Mg1 N4 Ni1 Th2 (space group Pmm2) by MACE-MPA-0 (machine-learned potential) (remark: doubtful: it relaxed to a cell whose proportions differ from the given one's by over 8%; without LO-TO splitting) -> highest zone-center phonon 551 cm⁻¹
Au1 Ba1 Pb3 (space group I4mm) by MS0 -> volume 31.0 Å³ per atom
AgScGeO4 (space group I-4), on the lattice of AgAlGeO4 by DFT-r2SCAN -> theoretical smallest direct gap 2.682 eV
IrRh2Zn (space group Cmmm) by DFT-PBEsol -> lattice constant a 5.333 Å, lattice constant b 7.564 Å, lattice constant c 2.691 Å, density 14.18 g/cm³, mean distance to the nearest neighbour 2.666 Å
N1 O1 V1 (space group P2<sub>1</sub>/c) by MS0 -> electron effective mass 1.46 electron masses
Cr5Cu (space group P2/m) by AM05 -> density of states within about 0.4 eV of the Fermi level 1.000 states/eV per atom
κ-Co<sub>3</sub>AlC (space group Pm-3m) by DFT-r2SCAN -> lowest optical phonon at the zone centre (negative if imaginary) 188.2 cm⁻¹
C1 Mo1 N2 Nb2 (space group I4/mmm) by HISS -> volume 10.5 Å³ per atom
Cd1 Hg2 S2 Te2 Zn1 (space group Amm2) by DFT-r2SCAN -> formation energy -0.41 eV per atom
Co3 Pd1 Si4 (space group R3) by DFT-PBEsol -> phonon-limited resistivity at 300 K 34.2 μΩ cm
Pb1 Si2 (space group P2/m) by DFT-r2SCAN (remark: metallic, and in good metals electrons carry most of the heat; the lattice part leaves out scattering by electrons, so may be too high) -> lowest optical phonon at the zone centre (negative if imaginary) 32.37 cm⁻¹, mean lattice thermal conductivity at 300 K 6.419 W/(m K), mean lattice thermal conductivity at 300 K with a single isotope of each element 6.511 W/(m K)
AlBN2 (space group Pmn21), +3% biaxial strain in the (100) plane by DFT-r2SCAN -> energy relative to the unstrained cell 27.85 meV/atom, mean in-plane stress, positive in tension 18.22 GPa
Zr2Co (space group I4/mmm) by PET-OMat-S (machine-learned potential) (remark: without LO-TO splitting) -> highest zone-center phonon 208 cm⁻¹
Be1 Cd1 Ge1 O2 S2 (space group C2) by DFT-r2SCAN -> formation energy -1.35 eV per atom
As4 Be1 Cd1 Sn2 (space group I-4) by PET-OMAD-S (machine-learned potential) -> volume 24.8 Å³ per atom
WPtCu (space group P-6m2) by SCAN+rVV10 -> theoretical band gap 0.00 eV